| compound | case | theory | remark | result |
|---|---|---|---|---|
| uncovered (111) face of iridium | band of the Zn-C stretch of CH2 bonded to C and Zn (one mode per cell) at the reacting site before the step ZnEt* → Zn* + Et* (earlier: ZnEt2 dissociates at its bond to Et), 1.0 nm² cell | r2SCAN+rVV10 | not checked against measurements; noisy force constants | IR band intensity per simulation cell (electric field along the surface normal) 3.1 km/mol |
| Si0.5Ge0.5(100)-(2×1), with one Cl on each dimer atom | etch step (*Ge)2GeCl2 → the surface without it + GeCl2(g) (GeCl2 leaving; once the site has reacted with 1 HCl), at the Ge that starts bonded to Cl at 2.17, Cl at 2.18, Ge at 2.45 and Ge at 2.46 Å, whose 2.45 Å bond breaks, whose 2.46 Å bond breaks, 1.22 nm² cell | HSE06-D3(BJ)//r2SCAN+rVV10 | r2SCAN+rVV10 missed its lab check on desorption; includes the strain of a crowded layer; one random arrangement of the alloy | net energy change of the reaction ending in isolated products 2.13 eV; E_des of the gaseous product 0.66 eV |
| rutile cell of 16 TiO2 formula units in which carbon replaces 1 of the titanium atoms | stress-free, space group Cm, the ideal rutile cell's axes a ≤ b | DFT-LDA | not checked against measurements | a 4.552 Å; b-axis lattice constant 4.571 Å; length of lattice vector c 2.917 Å; volume per formula unit 30.35 Å³; greatest deviation of any interaxial angle from 90° 0.3 degrees |
| the aqueous cleavage of the Ti-O bond of Ti(OH)F2-OTi(OH)3 (a cluster model of TiO2) by F⁻ | 3 further explicit waters, etchant at 1 mol/L, a path on which the metal first binds the new group | B3LYP-D4/C-PCM | this method missed its lab check; the metal has fewer neighbors than in many solids, so may react far more easily than its film; the metal may hold too few waters; ωB97M-V's barriers on metals are below measured ones; forms with a further bridge, which can be much lower, were left out | G(top) − G(bottom) at 25 °C for the two points that set the ωB97M-V barrier 32.4 kJ mol⁻¹ |